HSE06 gives ordered AlP$_{0.75}$As$_{0.25}$ in I$\bar{4}$2m a computed maximum gap around the Fermi energy of 2.099 eV and a computed ε(lowest unoccupied) − ε(highest occupied) of 2.099 eV.
HSE06 predicts that Ga$_5$InSb$_6$ in P1 has a computed maximum gap around the Fermi energy of 0.535 eV and a computed ε(lowest unoccupied) − ε(highest occupied) of 0.535 eV.
r2SCAN gives chlorine on the bromine site (ClBr) in MnFrBr$_3$ in P6$_3$/mmc (1 in every 18 substituted) (remark: not the ground state) a computed maximum gap around the Fermi energy of 2.334 eV and a computed ε(lowest unoccupied) − ε(highest occupied) of 2.334 eV.
HSE06 predicts that a neutral phosphorus-on-selenium antisite defect (PSe) (site 4 of 4) in TiKPSe$_5$ in P$\bar{1}$ (periodic cell with 32 atoms) has a computed maximum gap around the Fermi energy of 1.323 eV, a computed ε(lowest unoccupied) − ε(highest occupied) of 1.323 eV, a total magnetic moment per cell of 1 μ_B and a largest single-site spin moment (m$_{max}$) of 0.344 μ_B.
HSE06 predicts that sulfur on the oxygen site (SO) in double perovskite NbCoSr$_2$O$_6$ in Fm$\bar{3}$m (1 in every 24 substituted) has a computed maximum gap around the Fermi energy of 2.753 eV and a computed ε(lowest unoccupied) − ε(highest occupied) of 2.753 eV.
r2SCANh gives vanadium on the tin site in SnHgAg$_2$S$_4$ in Pmn2$_1$ (1 in every 4 substituted) a computed maximum gap around the Fermi energy of 1.194 eV, a computed ε(lowest unoccupied) − ε(highest occupied) of 1.194 eV, a total magnetic moment per cell of 1 μ_B and a largest single-site spin moment (m$_{max}$) of 1.048 μ_B. In experiments on undoped SnHgAg2S4 (wurtzite-stannite, Pmn21), the band gap is 1.32 eV.
HSE06 gives C substituting for Si (next to 3 Ge and 1 Si) in Ge2Si in P-3m1 (1 in 12) a computed maximum gap around the Fermi energy of 0.527 eV and a computed ε(lowest unoccupied) − ε(highest occupied) of 0.527 eV.
r2SCAN0 gives CdRb$_2$SbH in P2$_1$/m a computed maximum gap around the Fermi energy of 2.790 eV and a computed ε(lowest unoccupied) − ε(highest occupied) of 2.790 eV.